Relaxed structures from a DFT study of the etch step (*Ge)2(*GeH)GeH + HBr(g) → (*Ge)(*GeH)GeHBr + *GeH (HBr breaking the Ge-Ge back bond) on Ge(100)-(2×1), with one H on each dimer atom

They can include metastable forms, forms that only their symmetry keeps from distorting, and reference structures, such as a clean host or a free molecule. Many lattices were held, and may come from another functional. Learned potentials proposed many of the starting structures, and made any amorphous part.

A slab (1 Br, 56 Ge and 25 H atoms), relaxed in r2SCAN+rVV10 with the first 32 atoms held:
82
Lattice="11.3135 0 0 0 11.3135 0 0 0 25" pbc="T T F"
H 3.677 0.849 6.007
H 9.331 0.846 6
H 4.808 1.98 6.007
H 10.467 1.982 6
H 0.846 3.674 6
H 6.505 3.677 6.007
H 1.982 4.811 6
H 7.637 4.808 6.007
H 3.674 6.503 6
H 9.334 6.505 6.007
H 4.811 7.639 6
H 10.465 7.637 6.007
H 0.849 9.334 6.007
H 6.503 9.331 6
H 1.98 10.465 6.007
H 7.639 10.467 6
Ge 2.828 0 6.937
Ge 8.485 0 6.937
Ge 0 2.828 6.937
Ge 5.657 2.828 6.937
Ge 2.828 5.657 6.937
Ge 8.485 5.657 6.937
Ge 0 8.485 6.937
Ge 5.657 8.485 6.937
Ge 1.414 1.414 8.352
Ge 7.071 1.414 8.352
Ge 4.243 4.243 8.352
Ge 9.899 4.243 8.352
Ge 1.414 7.071 8.352
Ge 7.071 7.071 8.352
Ge 4.243 9.899 8.352
Ge 9.899 9.899 8.352
Ge 5.663 0.012 9.75
Ge 11.29 0.021 9.761
Ge 8.502 2.805 9.765
Ge 2.81 2.853 9.773
Ge 0.038 5.628 9.775
Ge 5.631 5.675 9.763
Ge 2.852 8.449 9.76
Ge 8.467 8.501 9.756
Ge 4.244 1.436 11.127
Ge 7.051 4.228 11.099
Ge 9.895 7.051 11.095
Ge 1.407 9.881 11.079
Ge 7.074 9.939 11.194
Ge 9.9 1.422 11.259
Ge 1.444 4.245 11.301
Ge 4.248 7.067 11.27
Ge 2.806 11.304 12.44
Ge 5.673 2.836 12.531
Ge 8.454 5.647 12.456
Ge 0.001 8.463 12.456
Ge 5.657 8.565 12.632
Ge 11.296 2.842 12.735
Ge 8.492 11.289 12.695
Ge 2.872 5.66 12.805
Ge 7.166 7.128 13.888
Ge 1.44 1.289 13.989
Ge 7 1.42 14.029
Ge 9.784 4.339 14.034
Ge 1.313 7.14 14.048
Ge 9.971 9.794 14.003
Ge 4.137 9.964 13.99
Ge 4.331 4.106 14.158
H 6.199 6.23 14.661
Ge 5.097 0.48 15.279
Ge 3.282 2.204 15.272
Ge 10.738 6.202 15.307
Ge 8.975 7.973 15.281
Ge 2.289 9.007 15.284
Ge 0.504 10.756 15.273
Ge 8.107 3.148 15.362
Ge 5.991 4.243 16.04
H 5.475 0.086 16.725
H 2.895 2.552 16.728
H 8.713 2.577 16.667
H 8.563 8.388 16.707
H 2.693 8.648 16.731
H 0.121 11.161 16.715
H 11.109 5.818 16.757
H 5.42 3.211 17.047
Br 6.14 6.104 17.461

A slab (1 Br, 56 Ge and 25 H atoms), relaxed in r2SCAN+rVV10 with the first 32 atoms held:
82
Lattice="11.3135 0 0 0 11.3135 0 0 0 27.5" pbc="T T F"
H 3.677 0.849 6.007
H 9.331 0.846 6
H 4.808 1.98 6.007
H 10.467 1.982 6
H 0.846 3.674 6
H 6.505 3.677 6.007
H 1.982 4.811 6
H 7.637 4.808 6.007
H 3.674 6.503 6
H 9.334 6.505 6.007
H 4.811 7.639 6
H 10.465 7.637 6.007
H 0.849 9.334 6.007
H 6.503 9.331 6
H 1.98 10.465 6.007
H 7.639 10.467 6
Ge 2.828 0 6.937
Ge 8.485 0 6.937
Ge 0 2.828 6.937
Ge 5.657 2.828 6.937
Ge 2.828 5.657 6.937
Ge 8.485 5.657 6.937
Ge 0 8.485 6.937
Ge 5.657 8.485 6.937
Ge 1.414 1.414 8.352
Ge 7.071 1.414 8.352
Ge 4.243 4.243 8.352
Ge 9.899 4.243 8.352
Ge 1.414 7.071 8.352
Ge 7.071 7.071 8.352
Ge 4.243 9.899 8.352
Ge 9.899 9.899 8.352
Ge 11.292 0.021 9.762
Ge 8.506 2.806 9.763
Ge 2.805 2.853 9.764
Ge 0.023 5.635 9.762
Ge 5.632 5.681 9.762
Ge 2.85 8.462 9.764
Ge 8.465 8.507 9.763
Ge 5.678 11.292 9.762
Ge 4.244 1.418 11.092
Ge 7.068 4.244 11.09
Ge 9.903 7.072 11.092
Ge 1.412 9.895 11.094
Ge 9.901 1.414 11.26
Ge 1.417 4.247 11.265
Ge 4.24 7.069 11.265
Ge 7.069 9.898 11.261
Ge 2.831 0 12.454
Ge 5.656 2.833 12.462
Ge 8.487 5.655 12.45
Ge 0.006 8.478 12.467
Ge 0 2.832 12.72
Ge 2.828 5.659 12.741
Ge 5.657 8.481 12.724
Ge 8.486 11.311 12.72
Ge 1.488 1.33 14.009
Ge 6.997 1.496 14.013
Ge 4.334 4.169 14.031
Ge 9.82 4.326 14.011
Ge 7.155 6.984 14.009
Ge 1.332 7.149 14.045
Ge 9.978 9.816 14.016
Ge 4.16 9.976 14.016
Ge 5.143 0.515 15.276
Ge 3.373 2.277 15.255
Ge 7.965 3.355 15.276
Ge 6.207 5.125 15.287
Ge 10.769 6.185 15.289
Ge 9.007 7.955 15.275
Ge 2.295 9.028 15.289
Ge 0.523 10.789 15.279
H 5.509 0.148 16.734
H 2.991 2.635 16.727
H 8.35 2.972 16.724
H 5.86 5.507 16.734
H 11.108 5.8 16.744
H 8.617 8.335 16.724
H 2.68 8.69 16.747
H 0.142 11.179 16.727
H 2.925 4.305 17.287
Br 2.848 5.689 17.665

A slab (1 Br, 56 Ge and 25 H atoms), relaxed in r2SCAN+rVV10 with the first 32 atoms held:
82
Lattice="11.3135 0 0 0 11.3135 0 0 0 27.5" pbc="T T F"
H 3.677 0.849 6.007
H 9.331 0.846 6
H 4.808 1.98 6.007
H 10.467 1.982 6
H 0.846 3.674 6
H 6.505 3.677 6.007
H 1.982 4.811 6
H 7.637 4.808 6.007
H 3.674 6.503 6
H 9.334 6.505 6.007
H 4.811 7.639 6
H 10.465 7.637 6.007
H 0.849 9.334 6.007
H 6.503 9.331 6
H 1.98 10.465 6.007
H 7.639 10.467 6
Ge 2.828 0 6.937
Ge 8.485 0 6.937
Ge 0 2.828 6.937
Ge 5.657 2.828 6.937
Ge 2.828 5.657 6.937
Ge 8.485 5.657 6.937
Ge 0 8.485 6.937
Ge 5.657 8.485 6.937
Ge 1.414 1.414 8.352
Ge 7.071 1.414 8.352
Ge 4.243 4.243 8.352
Ge 9.899 4.243 8.352
Ge 1.414 7.071 8.352
Ge 7.071 7.071 8.352
Ge 4.243 9.899 8.352
Ge 9.899 9.899 8.352
Ge 11.291 0.022 9.763
Ge 8.508 2.806 9.763
Ge 2.805 2.852 9.764
Ge 0.023 5.633 9.762
Ge 5.634 5.679 9.763
Ge 2.851 8.463 9.764
Ge 8.463 8.508 9.763
Ge 5.679 11.291 9.761
Ge 4.242 1.413 11.09
Ge 7.07 4.242 11.092
Ge 9.9 7.069 11.091
Ge 1.414 9.899 11.093
Ge 9.901 1.414 11.263
Ge 1.413 4.243 11.266
Ge 4.243 7.07 11.265
Ge 7.071 9.9 11.263
Ge 2.828 0.001 12.46
Ge 5.656 2.826 12.457
Ge 8.486 5.655 12.459
Ge 0.002 8.482 12.459
Ge 8.485 0.001 12.726
Ge -0.001 2.829 12.729
Ge 2.829 5.656 12.729
Ge 5.658 8.485 12.728
Ge 1.496 1.333 14.023
Ge 6.988 1.495 14.02
Ge 4.326 4.157 14.018
Ge 9.817 4.324 14.024
Ge 7.153 6.986 14.019
Ge 1.331 7.15 14.024
Ge 9.983 9.818 14.016
Ge 4.161 9.981 14.021
Ge 5.127 0.529 15.286
Ge 3.359 2.299 15.287
Ge 7.955 3.356 15.286
Ge 6.187 5.121 15.276
Ge 10.783 6.185 15.29
Ge 9.017 7.956 15.279
Ge 2.299 9.015 15.285
Ge 0.53 10.783 15.285
H 5.511 0.146 16.735
H 2.981 2.685 16.736
H 8.331 2.978 16.737
H 5.794 5.497 16.718
H 11.16 5.807 16.741
H 8.636 8.353 16.726
H 2.682 8.636 16.735
H 0.145 11.163 16.733
H 6.805 7.37 18.09
Br 7.135 7.017 19.427
